Computed values

According to DFT (r2SCAN), DyIrSi3 (I4mm) has a mean ε2 over 800–2500 nm (interband only, no Drude term) of 27.
According to DFT (r2SCAN), TaZr2ScO (#123) has a mean ε2 over 800–2500 nm (interband only, no Drude term) of 35.
According to DFT (r2SCAN), GaZn2Zr2 (#127) has a mean ε2 over 800–2500 nm (interband only, no Drude term) of 26.
According to DFT (r2SCAN), Ru3Sc3SiSb2 (#189) has a mean ε2 over 800–2500 nm (interband only, no Drude term) of 14.
According to DFT (r2SCAN), NiLaSi2 (#65) has a mean ε2 over 800–2500 nm (interband only, no Drude term) of 25.
At the DFT (r2SCAN) level, Y2Pt3 (C2/m) shows a mean ε2 over 800–2500 nm (interband only, no Drude term) of 36.
According to DFT (r2SCAN), Rh2La3 (#164) has a mean ε2 over 800–2500 nm (interband only, no Drude term) of 28.
At the DFT (r2SCAN) level, ZrTi2AuC (P4/mmm) shows a mean ε2 over 800–2500 nm (interband only, no Drude term) of 20.
At the DFT (r2SCAN) level, Zr2Ni3AgAl2 (P3m1) shows a mean ε2 over 800–2500 nm (interband only, no Drude term) of 26.
At the DFT (r2SCAN) level, Ag3Pt8Y (#160) shows a mean ε2 over 800–2500 nm (interband only, no Drude term) of 51.
According to DFT (r2SCAN), Y3Pd2Sn3 (Cmcm) has a mean ε2 over 800–2500 nm (interband only, no Drude term) of 31.
At the DFT (r2SCAN) level, AlBaGe (#194) shows a mean ε2 over 800–2500 nm (interband only, no Drude term) of 7.1.